First-principles data

interstitial H in amorphous SnO2, charge -1, as a hydroxyl whose O is bonded to Sn at 2.04 Å, Sn at 2.17 Å, with the next O 1.54 Å from H by r2SCAN (remark: a learned potential made the glass; this method's wavenumbers just missed their lab check) → ω(O-H), harmonic stretch 2710 1/cm, O-H bond length 1.017 Å, Bader charge of the hydrogen atom 0.64 e
interstitial H in amorphous In-La oxide (In:La = 5:1), charge +1, as a hydroxyl whose O is bonded to In at 2.15 Å, In at 2.34 Å, La at 2.80 Å, La at 2.94 Å, with the next O 1.64 Å from H by r2SCAN (remark: a learned potential made the glass; this method's wavenumbers just missed their lab check) → ω(O-H), harmonic stretch 2991 1/cm, O-H bond length 1.002 Å, Bader charge of the hydrogen atom 0.61 e
interstitial H in amorphous In-Sn oxide (In:Sn = 5:1), charge +1, as a hydroxyl whose O is bonded to In at 2.08 Å, In at 2.15 Å, with the next O 1.59 Å from H by r2SCAN (remark: a learned potential made the glass; this method's wavenumbers just missed their lab check) → ω(O-H), harmonic stretch 2937 1/cm, O-H bond length 1.004 Å, Bader charge of the hydrogen atom 0.61 e